Computed values

HfSnSe4 (space group P-3m1), +1.6% biaxial strain in the (0001) plane | PBE+D3(BJ) | cell volume per atom: 26 Å3/atom